Calculated properties

| formula | system | functional | result |
|---|---|---|---|
| Y-doped wurtzite ZnO with Y on 12.5% of cation sites and charge-compensating vacancies on 6.25% of cation sites | stress-free, one quasi-random Zn39Y6O48 cell | r2SCAN+rVV10 | average Born effective charge of Zn perpendicular to the c axis 2.05 e; mean Z*<sub>zz</sub> of Zn (z ∥ c) 2.11 e; average Born effective charge of Y perpendicular to the c axis 3.60 e; mean Z*<sub>zz</sub> of Y (z ∥ c) 3.77 e; average Born effective charge of O perpendicular to the c axis -2.11 e; mean Z*<sub>zz</sub> of O (z ∥ c) -2.19 e |
| Ga-doped wurtzite Zn<sub>0.67</sub>Mg<sub>0.33</sub>O with Ga on 4.17% of cation sites and charge-compensating vacancies on 2.08% of cation sites | stress-free, one quasi-random Zn29Mg16Ga2O48 cell | r2SCAN+rVV10 | average Born effective charge of Zn perpendicular to the c axis 2.01 e; mean Z*<sub>zz</sub> of Zn (z ∥ c) 2.06 e; average Born effective charge of Mg perpendicular to the c axis 1.89 e; mean Z*<sub>zz</sub> of Mg (z ∥ c) 1.96 e; average Born effective charge of Ga perpendicular to the c axis 2.73 e; mean Z*<sub>zz</sub> of Ga (z ∥ c) 2.73 e |
| Y-doped wurtzite ZnO with Y on 4.17% of cation sites and charge-compensating vacancies on 2.08% of cation sites | stress-free, one quasi-random Zn45Y2O48 cell | r2SCAN+rVV10 | average Born effective charge of Zn perpendicular to the c axis 2.08 e; mean Z*<sub>zz</sub> of Zn (z ∥ c) 2.12 e; average Born effective charge of Y perpendicular to the c axis 3.59 e; mean Z*<sub>zz</sub> of Y (z ∥ c) 3.76 e; average Born effective charge of O perpendicular to the c axis -2.10 e; mean Z*<sub>zz</sub> of O (z ∥ c) -2.15 e |